First-principles data

Crystal & Case & Theory & Remark & Result \\
\hline
diffusion of the B interstitial or interstitialcy in bulk diamond-cubic Si & charge +1 & HSE06 & not checked against measurements; no finite-size charge correction & migration barrier Em 0.76 eV \\
C migration toward the Ni/Si-terminated (111) face of NiSi from just beneath it & b<a<c, 1.3 C/nm², from the preferred site 2.15–4.3 Å below the surface up to the preferred site no deeper than 2.15 Å & BEEF-vdW on rescaled rev-vdW-DF2 geometries & not checked against measurements; not the effective barrier, as the route passes a lower minimum that would trap the atom & energy of the saddle point relative to the starting site, without zero-point energy 0.79 eV \\